Compound, Space group, Case, Functional, Remark, Result
cesium rubidium mercury telluride CsRbHgTe, "F4̄3m, cubic", "neutral Rb-site vacancy, cell size N_atoms = 32", r²SCAN, -, mean outward shift of the defect site's first shell of neighbours -0.804 Å; largest shift of a host atom 1.719 Å
Nb-W-Mo compound Nb₈W₂Mo, "C2/m, monoclinic", "(110) facet, film thickness 8.5 Å", r²SCAN, -, density of states within about 0.2 eV of the Fermi level 0.869 states/eV per atom
Pb3SeTe2, Pmmn, "(100) surface, 6.7 Å film", r²SCAN, -, ionization energy 4.52 eV
rubidium palladium oxide Rb₂PdO₂, "Immm, orthorhombic", "(010) facet, film thickness 9.2 Å", r²SCAN, -, ionization energy 2.97 eV
chromium tantalum carbide Cr₂Ta₂C₃, "P1̄, triclinic", "Ta-site Zr, 1 out of 10", PBEsol, -, density of states within about 0.4 eV of the Fermi level 0.493 states/eV per atom
Rb5H3Cl2, C2/m, -, PBEsol, doubtful, hole mass (harmonic mean over directions) 2.924 m_e
SrAgVTe3, P21/m, "(100) surface, 7.6 Å film", PBEsol+SOC, doubtful: it includes the strain energy of another functional's geometry, surface energy 0.49 J/m²
barium silver fluoride BaAgF₆, "C2/m, monoclinic", "(010) facet, film thickness 11.5 Å", r²SCAN+D3(BJ), -, computed band gap 0.00 eV
Nb-Ru-Cu compound NbRuCu, "I4mm, tetragonal", -, PBEsol, -, density of states within about 0.4 eV of the Fermi level 0.707 states/eV per atom
magnesium titanium tantalum oxide MgTiTa₂O₈, "C2, monoclinic", "neutral O-site vacancy (next to 1 Ta and 1 Ti), 24-atom host supercell, chemical potentials taken from the elemental phases", r²SCAN, -, formation energy 5.44 eV
Zr₂Ti₃C₄N, "Immm, orthorhombic", -, PET-OMat-S (machine-learned potential), -, formation energy -1.04 eV per atom
SrLaAg2Ge2, P-3m1, "(11-20) surface, 4.5 Å film", r²SCAN+SOC, -, computed band gap 0.00 eV
lanthanum zirconium titanium silicide La₄ZrTi₃Si₄, "I4̄2m, tetragonal", -, PBEsol, -, density of states within about 0.4 eV of the Fermi level 1.184 states/eV per atom; energy of mixing from LaZrSi and LaTiSi in the P4/nmm structure 7.787 meV/atom
Mg-Pd-Ag compound MgPd₂Ag, "P4/mmm, tetragonal", "neutral Ag-on-Mg antisite, cell size N_atoms = 32", r²SCAN, -, mean outward shift of the defect site's first shell of neighbours 0.016 Å; largest shift of a host atom 0.031 Å
LiCrBr4, P2/m, -, HSE06, -, magnetic moment 0.50 μB per atom
KRuTeO₆, "P312, trigonal", "neutral Ru self-interstitial, cell size N_atoms = 27", SOGGA11, not the ground state, computed widest gap near the Fermi level 1.382 eV; computed gap between filled and empty levels 0.000 eV
Cs2Cd2SPo2, C2/m, "(010) surface, 11.8 Å film", PBEsol, -, surface energy 0.29 J/m²
rubidium beryllium arsenide RbBe₄As₃, "C2/m, monoclinic", -, PBEsol, -, volume 17.7 Å³ per atom
Mn-Fe-Ni compound Mn₄FeNi₅, "C2/m, monoclinic", "neutral Ni-site vacancy (site 3 of 3), 30-atom host supercell, chemical potentials taken from the elemental phases", PBEsol, -, formation energy 1.26 eV
Ti5Se4, I4/m, "Li substituting for Ti (12-fold site), 4% Li", r²SCAN, -, lattice constant a 9.648 Å; lattice constant c 3.519 Å; mean distance from the doped site to its 12 nearest neighbours 2.782 Å; change in volume per atom -0.013 %
Zr₂PtSi₂Ge(100) surface, "Pmn2₁, orthorhombic", film thickness 8.1 Å, PBEsol, -, density of states within about 0.2 eV of the Fermi level 0.562 states/eV per atom
Ag-Sn compound Ag₆Sn₅, "C2/m, monoclinic", "neutral Ag-site vacancy (12-fold site), cell size N_atoms = 33", PBEsol, -, density of states within about 0.4 eV of the Fermi level 0.361 states/eV per atom
MgCu₂SiS₂Se₂, "Fmm2, orthorhombic", "Si-site In, 1 out of 4", PBEsol, -, substitution energy 0.65 eV
chalcopyrite ZnGeAs2, I-42d, "Na substituting for Ge, 12.5% Na", r²SCAN, -, lattice constant a 5.625 Å; lattice constant c 11.55 Å; mean distance from the doped site to its 4 nearest neighbours 2.886 Å; change in volume per atom 1.256 %
barium silver germanide BaAg₂Ge₂, -, "film, in (100) orientation,, ~9 Å thick, outermost Ag replaced by Cu", r²SCAN, -, density of states within about 0.2 eV of the Fermi level 0.430 states/eV per atom
YNi2CuGa4, R-3m, -, PBEsol, -, density of states within about 0.2 eV of the Fermi level 0.426 states/eV per atom
barium rhodium bismuth oxide BaRhBiO₆, "P312, trigonal", -, r²SCAN+rVV10, -, largest spin moment on one atom 0.981 μB
tin bismuth telluride Sn₃BiTe₄, "R3̄m, rhombohedral", "neutral Sn self-interstitial, cell size N_atoms = 32", r²SCAN, -, largest shift of a host atom 1.691 Å
cadmium zinc oxide CdZn₄O₅, "I4̄, tetragonal", "(100) facet, film thickness 3.7 Å", HSE06, -, mean distance to the nearest neighbour 1.851 Å; distance between the film's outermost nuclei 2.456 Å; shortest distance between two atoms 1.806 Å
Tl2ZnF4, I4/mmm, -, r²SCAN, -, formation energy -2.22 eV per atom
YNi2SiP, I4mm, -, vdW-DF-cx, without LO-TO splitting, highest zone-center phonon 431 cm⁻¹
AcFBrI, "R3m, rhombohedral", -, r²SCAN+D3(BJ), -, lattice constant a 4.401 Å; lattice constant c 22.52 Å; density 5.970 g/cm³; mean distance to the nearest neighbour 2.927 Å; mean spacing of the layers 7.508 Å